tetragonal BiOI in P4/nmm, (001) surface by r2SCAN+rVV10 → electron affinity at the semilocal level 4.54 eV, ionisation energy I at the semilocal level 6.54 eV
tetragonal P1 Pb1 Pt4 in P4/nmm by DFT (r2SCAN) → ρ$_{calc}$ 16.22 g/cm3, cohesive energy per atom 5.12 eV per atom, total density of states (TDOS) at E$_{F}$ 0.428 per eV per atom
hexagonal Na2 S1 in P6$_{3}$/mmc by DFT (r2SCAN) → calculated band gap 2.5 eV
monoclinic P2 Pb1 S6 Sn1 in P2$_{1}$, (10-1) surface plane by HSE06, with the vacuum from r2SCAN+rVV10 → E$_{vac}$ − E$_{VBM}$ (HSE06) 5.93 eV, EA (HSE06, most stable surface) 3.51 eV
tetragonal Al1 F4 K1 in P4/mbm by r2SCAN+U ΔSCF → depth of the Eu²⁺ 5d level below the conduction band minimum 1.53 eV
trigonal I6 Pb1 Th1 in P-31c, Pb-site Tl ($\mathrm{Tl_{Pb}}$) by r2SCAN+rVV10, against HSE06's band edges → position of the defect's donor level below E$_{CBM}$ 2.94 eV, acceptor level position above E$_{v}$ 0.76 eV, deepest defect transition level, from the nearer of the VBM and CBM 0.76 eV
monoclinic Cu2 O4 Si1 Zn1 in C2/m by DFT (r2SCAN) → net magnetization 0.0 μ_B/atom
Sr center in a 400 nm layer of Ga$_{14}$In$_{22}$N$_{36}$ doped at 3·10¹⁷ cm⁻³ by VASP (PBE+U) → transition level referenced to the VBM 0.6852 eV, log₁₀ of the SRH-limited carrier lifetime -9.64 s, open-circuit photovoltage 0.858 V, common logarithm of the dark current -9.81 A/cm²